First-principles data

Compound	Space group	Method	Result
Pr4N2Se3	C2/c, monoclinic	DFT-r2SCAN	average partial charge on praseodymium by Bader partitioning 1.89 e; average partial charge on nitrogen by Bader partitioning -1.75 e; average partial charge on selenium by Bader partitioning -1.36 e
Ag3SbTe3	R-3, rhombohedral	r2SCAN+rVV10	EFG V_zz (Ag) -4.81 ×10²¹ V/m²; asymmetry parameter η of the Ag EFG tensor 0.84; EFG V_zz (Sb) 0.52 ×10²¹ V/m²; asymmetry parameter η of the Sb EFG tensor 0.00; Sb quadrupolar coupling magnitude 6.88 MHz; highest-frequency Sb NQR line 2.06 MHz